Simulation summary

rev-vdW-DF2 run on one Bi adatom on bare c-TaN(100) (distorted) (remark: the same calculation in r2SCAN+rVV10 missed its lab check on barriers; a soft, vacancy-free slab, unlike the real crystal) finished: hopping diffusion barrier E_hop along the lowest-barrier direction = 0.377 eV, hopping diffusion barrier along the second easiest direction = 0.480 eV
PBEsol run on a single Ag adatom on monolayer WS2 (remark: the same calculation in r2SCAN+rVV10 missed its lab check on barriers) finished: hopping diffusion barrier E_hop along the lowest-barrier direction = 0.068 eV
PBEsol run on isolated Mn(ads) on biaxially strained Ir(111) (ε = −1.5%, compressive) (remark: not checked against measurements) finished: hopping diffusion barrier E_hop along the lowest-barrier direction = 0.191 eV
RPBE run on isolated Au adatom on Cu(110) under 3% biaxial tensile strain (remark: not checked against measurements) finished: hopping diffusion barrier E_hop along the lowest-barrier direction = 0.307 eV, hopping diffusion barrier along the second easiest direction = 0.836 eV, activation energy for adatom exchange with a surface atom = 0.370 eV
PBEsol run on single Ni atom adsorbed on Al(110) (remark: the same calculation in r2SCAN+rVV10 missed its lab check on barriers; the adatom is metastable, as it's lower once it enters or rearranges the surface) finished: hopping diffusion barrier E_hop along the lowest-barrier direction = 0.641 eV, hopping diffusion barrier along the second easiest direction = 1.454 eV, activation energy for adatom exchange with a surface atom = 0.444 eV
rev-vdW-DF2 run on a single Pt adatom on monolayer MoSe2 (remark: the same calculation in r2SCAN+rVV10 missed its lab check on barriers) finished: hopping diffusion barrier E_hop along the lowest-barrier direction = 0.574 eV
rev-vdW-DF2 run on a single Au adatom on diamond(111), with one H on each top C atom (remark: the same calculation in r2SCAN+rVV10 missed its lab check on barriers; a barrier under about 0.01 eV isn't resolved) finished: hopping diffusion barrier E_hop along the lowest-barrier direction = 0.007 eV
RPBE run on isolated Ir adatom on Ni(111) under 1.5% biaxial tensile strain (remark: not checked against measurements) finished: hopping diffusion barrier E_hop along the lowest-barrier direction = 0.074 eV
PBEsol run on In/1T-PtSe2 monolayer (single adatom) (remark: the same calculation in r2SCAN+rVV10 missed its lab check on barriers) finished: hopping diffusion barrier E_hop along the lowest-barrier direction = 0.183 eV
RPBE run on isolated Ti adatom on Co(0001) under 1.5% biaxial tensile strain (remark: not checked against measurements) finished: hopping diffusion barrier E_hop along the lowest-barrier direction = 0.192 eV
rev-vdW-DF2 run on Zr/1T-ZrS2 monolayer (single adatom) (remark: the same calculation in r2SCAN+rVV10 missed its lab check on barriers) finished: hopping diffusion barrier E_hop along the lowest-barrier direction = 0.945 eV
rev-vdW-DF2 run on Bi adatom on bare NiAl(110) (remark: the same calculation in r2SCAN+rVV10 missed its lab check on barriers) finished: hopping diffusion barrier E_hop along the lowest-barrier direction = 0.422 eV, hopping diffusion barrier along the second easiest direction = 0.526 eV
r²SCAN+rVV10 run on isolated Ir adatom on Au(111) under 3% biaxial tensile strain (remark: not checked against measurements; the adatom is metastable, as it's lower once it enters or rearranges the surface; functionals disagree on its spin) finished: hopping diffusion barrier E_hop along the lowest-barrier direction = 0.184 eV
RPBE run on isolated Au adatom on Ag(111) under 1.5% biaxial tensile strain (remark: not checked against measurements) finished: hopping diffusion barrier E_hop along the lowest-barrier direction = 0.083 eV
r²SCAN+rVV10 run on one Mo adatom on pseudomorphic 2 ML Mo/Ru(0001) (remark: not checked against measurements; the search for paths was incomplete; a lower route may have been missed; the adatom is partly embedded, or the surface buckles under it; probably depends on the cell's size; the added element's arrangement is assumed) finished: hopping diffusion barrier E_hop along the lowest-barrier direction = 0.430 eV
PBEsol run on lone Cu adatom on biaxially stretched single-layer WSe2 (3% tensile strain) (remark: the same calculation in r2SCAN+rVV10 missed its lab check on barriers) finished: hopping diffusion barrier E_hop along the lowest-barrier direction = 0.311 eV